DFT results

Task: estimate the HSE06 (partly with r2SCAN force constants) + T-matrix and Boltzmann transport result for substitutional Y on the Si site in 3C-SiC [F4̄3m] (1 × 10^20 defects per cm^3, each with charge +1 and 2 unpaired electrons, no phonon scattering by free carriers) (remark: the same calculation in r2SCAN missed its lab check on dopants that give free carriers; the defect's scattering is probably a little low; leaves out scattering by the defect's spin or reorientation; from a small supercell, whose images affect the defect strongly).
Answer: mean phonon-defect scattering rate (2 THz) 3.6 ns⁻¹, mean phonon-defect scattering rate (3 THz) 270 ns⁻¹, mean phonon-defect scattering rate (4 THz) 520 ns⁻¹, mean phonon-defect scattering rate (6 THz) 75 ns⁻¹, mean phonon-defect scattering rate (8 THz) 110 ns⁻¹ and mean phonon-defect scattering rate (12 THz) 110 ns⁻¹

Q: What does r2SCAN + T-matrix and Boltzmann transport give for substitutional Pb on the Zn site in ZnO (neutral, defect concentration 1 × 10²⁰ cm⁻³) (remark: this method missed its lab check; the longest shear waves are probably too slow)?
A: The mean phonon-defect scattering rate (0.5 THz) is 0.20 ns⁻¹ and the mean phonon-defect scattering rate (1 THz) is 13 ns⁻¹.

Q: What does r2SCAN + T-matrix and Boltzmann transport give for substitutional As on the O site in monoclinic HfO₂ (O site with CN = 3, charge q = +1, As off-site after optimization, akin to a close interstitial–vacancy pair, carrier scattering excluded, defect conc. 1E20/cm³) (remark: this method missed its lab check on dopants that give free carriers; the defect's scattering is probably a little low; the host's anharmonic force constants fit less well than usual)?
A: The mean phonon-defect scattering rate (1.5 THz) is 22 ns⁻¹, the mean phonon-defect scattering rate (2 THz) is 98 ns⁻¹, the mean phonon-defect scattering rate (3 THz) is 92 ns⁻¹, the mean phonon-defect scattering rate (4 THz) is 98 ns⁻¹, the mean phonon-defect scattering rate (6 THz) is 130 ns⁻¹ and the mean phonon-defect scattering rate (8 THz) is 130 ns⁻¹.

Task: estimate the r2SCAN + T-matrix and Boltzmann transport result for substitutional Al on the Si site in β-Si₃N₄ (charge-neutral paramagnetic centers with 1 unpaired electron, N_def = 1×10^20 cm^-3) (remark: this method missed its lab check; leaves out scattering by the defect's spin or reorientation; this method makes the pure crystal's conductivity far too high; sensitive to a small gap between the defect's levels).
Answer: mean phonon-defect scattering rate (2 THz) 0.64 ns⁻¹, mean phonon-defect scattering rate (3 THz) 6.6 ns⁻¹, mean phonon-defect scattering rate (4 THz) 9.9 ns⁻¹, mean phonon-defect scattering rate (6 THz) 64 ns⁻¹, mean phonon-defect scattering rate (8 THz) 120 ns⁻¹ and mean phonon-defect scattering rate (12 THz) 100 ns⁻¹

Task: estimate the r2SCAN + T-matrix and Boltzmann transport result for a substitutional Mn impurity in Ge (charge state 0, 3 unpaired spins, defect concentration 1e20 cm⁻³) (remark: this method missed its lab check; leaves out scattering by the defect's spin or reorientation).
Answer: mean phonon-defect scattering rate (0.5 THz) 0.22 ns⁻¹, mean phonon-defect scattering rate (1 THz) 5.4 ns⁻¹, mean phonon-defect scattering rate (1.5 THz) 92 ns⁻¹, mean phonon-defect scattering rate (2 THz) 95 ns⁻¹, mean phonon-defect scattering rate (3 THz) 69 ns⁻¹ and mean phonon-defect scattering rate (4 THz) 15 ns⁻¹

Task: estimate the r2SCAN + T-matrix and Boltzmann transport result for substitutional Re on the Mg site in MgO (defects of charge -1 at 1 × 10²⁰ cm⁻³, no scattering by free electrons or holes) (remark: this method missed its lab check on dopants that give free carriers; the defect's scattering is probably a little low).
Answer: mean phonon-defect scattering rate (2 THz) 7.1 ns⁻¹, mean phonon-defect scattering rate (3 THz) 69 ns⁻¹, mean phonon-defect scattering rate (4 THz) 420 ns⁻¹, mean phonon-defect scattering rate (6 THz) 220 ns⁻¹, mean phonon-defect scattering rate (8 THz) 120 ns⁻¹ and mean phonon-defect scattering rate (12 THz) 140 ns⁻¹

Q: What does PBEsol (partly with r2SCAN force constants) + T-matrix and Boltzmann transport give for substitutional La on the In site in InAs (neutral, defect concentration 1 × 10²⁰ cm⁻³) (remark: the same calculation in r2SCAN missed its lab check; from a small supercell, whose images affect the defect strongly; the host's gap nearly or wholly closes in this functional)?
A: The mean phonon-defect scattering rate (0.5 THz) is 2.1 ns⁻¹, the mean phonon-defect scattering rate (1 THz) is 87 ns⁻¹, the mean phonon-defect scattering rate (1.5 THz) is 61 ns⁻¹ and the mean phonon-defect scattering rate (2 THz) is 43 ns⁻¹.